When the reaction O-SiHCl2* + NH3 → O-SiCl2(NH2)* + H2 (co-reactant's ligand exchange; following O-H* + SiHCl3 → O-SiHCl2* + HCl; the grafted Si is bonded to one O of the surface) on (101) surface of α-cristobalite SiO2 with 4.9 Q³ silanols per nm² (calculated in a cell of 1.63 square nanometers) is calculated with r2SCAN+rVV10, the slab HOMO energy vs. vacuum after reaction (any gas-phase product removed) is -7.66 eV, the lowest unoccupied orbital energy of the slab on the vacuum scale after the step, once any gaseous product has left is -1.40 eV and the Δμ⊥ per cell after the step vs. the surface before it (positive outward, any gas product removed) is 0.03 e Å.